HSE gives hexagonal NaIrTe2 (P6_3/mmc, hexagonal) (+0.75% (0001) biaxial strain) a computed band gap of 1.01 eV.
HSE predicts that rhombohedral Sr2Cu3Ge (R-3m, rhombohedral) (at the lattice parameters of Sr2Pd3Ge) has a computed band gap of 0.00 eV.
N12-SX predicts that monoclinic SnPtS2TeSe (C2/m, monoclinic) (uniaxial strain ε = -2.4% along [010]) has a computed band gap of 1.32 eV.
r²SCAN predicts that trigonal CaAl2C2 (P-3m1, trigonal) has a computed band gap of 1.11 eV.